Calculated properties

When Ru at the coincidence interface of Cu(001) with TiN(001) (one solute atom per 0.83 nm², matched at 13:9 surface cells, rotated by 33.7°, TiN strained by 1.5% and 1.5%) is calculated with r2SCAN (remark: this method missed its lab check; an idealized interface, with no sites tried inside the TiN), the Δ(2γ_int) per solute atom in the Rice-Wang model, solute on the TiN fracture surface (negative = embrittling) is 2.86 eV and the change in ideal work of separation per unit area on solute segregation, solute remaining on the TiN surface is 0.55 J m⁻².
We ran DD-PBE0 on the N-for-O substitution in amorphous Ga-Zn oxide with 1 Ga to every 2 Zn (O site, pre-defect bonds 1.86/1.87 Å to Ga and 2.00 Å to Zn, E_F = E_C, vs. ½N2 and ½O2) (remark: a learned potential made the glass; not checked against measurements, and a related check on crystals missed; a single hole may be bound too weakly; one site in one model) and found that its ΔE_f (charge 0) is 4.52 eV.
When the band of the rock of NH2 bonded to Al (mixed with the wag of NH2 bonded to Al; bend of NH bonded to Al and Hf; the lower in wavenumber of 2 such; one mode per cell) at the reacting site after the step N-H* + Hf(NMe2)4 → N-Hf(NMe2)3* + HNMe2 on AlN(10-10), with one NH2 on each top Al and one H on each top N (0.9 nm² cell) is calculated with r2SCAN+rVV10 (remark: noisy force constants; the product may have lower forms; less sure, as it couples to atoms that were held), the ω_harm is 658 1/cm.
When the reaction [C4H10O3P]* + Ru(dmbd)(CO)3 → [C4H10O3P]Ru(dmbd)(CO)2* + CO (Ru(dmbd)(CO)3 = tricarbonyl(2,3-dimethylbutadiene)ruthenium) at a full inhibitor layer of butylphosphonic acid (bound by BuPO3H2 + OH* → PC4H10O3* + H2O; 3.4 per nm²) on amorphous SiO2 film surface with an areal OH density of 4.1/nm² (10 Pa gas pressure, 1.45 nm² cell) is calculated with transition-state theory on r2SCAN+rVV10 (remark: not checked against measurements; one patch of a glass that a learned potential made; the slab has a lower form; with estimated vibrations), the Arrhenius activation energy of the gaseous product's desorption step, 250 °C is 0.22 eV, the log10 of the prefactor of desorption of the gaseous product in s⁻¹ at 250 °C is 13.2 and the log10 of the rate coefficient for desorption of the gaseous product in s⁻¹ at 250 °C is 11.1.
When Ti(CH3)Cl adsorbed on C54-TiSi2(111) with Si termination is calculated with rev-vdW-DF2, the q_ads (Bader) is 0.12 e, the work function change upon adsorption at one adsorbate per 1.36 nm² is 0.14 eV and the highest adsorbate normal-mode frequency (harmonic approximation) is 3013 1/cm.
We ran PBEsol on antisite disorder in Al2Y in Fd-3m (long-range order parameter 0.76, where 1 is ordered and 0 random) and found that its root-mean-square displacement of atoms from their ideal lattice positions is 0.21 Å and its largest principal strain against the perfect crystal at equal volume (in any cell, uncertain by up to 2 points) is 1.0 %.
When an interstitial Au atom (Au_i) in m-HfO2 (charge 0, spin 1/2, about C1 symmetry, nucleus: O with 4 Hf at 2.06 to 2.46 Å and 1 Au at 2.35 Å, 2.35 Å from the atom with the most spin) is calculated with r2SCAN on HSE06 geometries (remark: this charge is never the stable one; in a test radical the isotropic part was over 25% off the all-electron value), the ¹⁷O A_iso is -63.3 MHz and the anisotropic ¹⁷O hyperfine coupling constant b (A∥ = a + 2b) is -12.1 MHz.
We ran PBEsol on rescaled r2SCAN geometries on an unsupported (0001) film with a thickness of 1.08 nm, made of Os in P6_3/mmc (conduction along [11-20] at 300 K, 5 atomic planes thick) (remark: not checked against measurements) and found that its width-normalised ballistic conductance for a chemical potential shift of -0.2 eV is 19.8 G₀/nm, its width-normalised ballistic conductance for a chemical potential shift of -0.1 eV is 20.6 G₀/nm, its width-normalised ballistic conductance for a chemical potential shift of +0.1 eV is 22.4 G₀/nm and its width-normalised ballistic conductance for a chemical potential shift of +0.2 eV is 22.5 G₀/nm.
We ran HSE06 ΔSCF on an O atom (bonded to 3 In at 2.06 to 2.13 Å; 3.1 Å from the defect's centre; 2.8 Å into the amorphous In2O3 from the interface) at an O vacancy with added NH (charge 0; 1.0 Å into the amorphous In2O3 from the interface) in a stack of amorphous HfO2 on amorphous In2O3 (remark: atoms' shifts narrowly missed their lab check; one small model of the interface) and found that its O 1s CLS vs. the same atom with the defect absent is 0.04 eV.
When an O atom (bonded to 3 Ga; 2.56 Å from the defect) at interstitial H (charge -1; as H on metal; nearest metals Ga at 1.7 Å, Ga at 2.0 Å, Ga at 2.2 Å, Ga at 2.7 Å and Ga at 2.9 Å) in amorphous Ga-Zn oxide (Ga:Zn = 5:1) is calculated with LAK on r2SCAN geometries (remark: such values missed their lab check; a learned potential made the glass; usually not the lowest form at this charge), the C_Q(¹⁷O) is 5.99 MHz.
When the asymmetric 22.6° grain boundary (13 -11 3)/(7 13 -9) (Σ13) in fcc Rh is calculated with PBEsol + Landauer transport (remark: the same calculation in r2SCAN missed its lab check), the specific resistance (resistance × area) is 0.405 fΩ m², the average probability that an electron coming from the (13 -11 3) grain is reflected is 48.3 %, the average probability that an electron coming from the (7 13 -9) grain is reflected is 47.5 % and the area-normalized Landauer conductance is 1.183 ×10¹⁵ S/m².
When a Zr atom (bonded to 4 Cl, and to O of the surface) of intact adsorbed ZrCl4 on clean (100)-oriented MgO surface (coverage 0.71 × 10¹⁴ cm⁻²) is calculated with PBEsol ΔSCF on r2SCAN+rVV10 geometries (remark: not checked against measurements; a bond of the surface opens; less sure, as electrons probably drifted into a level that the hole pulls down; less sure for a transition metal in a compound), the Zr 3d5/2 binding energy shift relative to Zr bonded to 4 Cl in gas-phase ZrCl4 is -2.45 eV.
When Zn on the Al site (Zn_Al) in α-AlF3 is calculated with r2SCAN with HSE06 band edges + a polaron self-interaction correction (remark: the host's gap may be too narrow; this method missed its lab check), the (0/1-) charge transition level above the VBM is 4.13 eV and the (0/1-) charge transition level below the CBM is 6.38 eV.
When a freestanding (011)-oriented Hf0.5Zr0.5O2 thin film 8 cation layers thick, cut from the ferroelectric orthorhombic Pca2_1 phase (polar along c, Hf and Zr ordered in alternate layers, after adsorption of 1 H2O on each face of the 37 Å² cell) is calculated with r2SCAN+rVV10 (remark: not checked against measurements; it may have no barrier to the lower form; only metastable), the avg. cation Bader charge, cation layer no. 1 from positive polar face is 2.62 e, the avg. cation Bader charge, cation layer no. 2 from positive polar face is 2.67 e, the avg. cation Bader charge, cation layer no. 3 from positive polar face is 2.66 e, the avg. cation Bader charge, cation layer no. 4 from positive polar face is 2.67 e, the avg. cation Bader charge, cation layer no. 5 from positive polar face is 2.67 e and the avg. cation Bader charge, cation layer no. 6 from positive polar face is 2.67 e.
When pseudomorphic Zn on Al(111) (2 monolayers) is calculated with r2SCAN+rVV10, the Φ is 4.46 eV, the closest film–substrate contact to Al, first film layer is 2.75 Å and the size of the outermost atomic layer's Hirshfeld spin moment, per atom is 0.00 μ_B.
We ran HSE06 on r2SCAN geometries on a Ga atom (bonded to 4 O at 1.79 to 1.91 Å) in amorphous In-Ga-Zn oxide (In:Ga:Zn = 1:3:6) (defect-free, quenched sample 4) (remark: such values missed their lab check; a learned potential made the glass) and found that its C_Q(⁷¹Ga) is -19.0 MHz.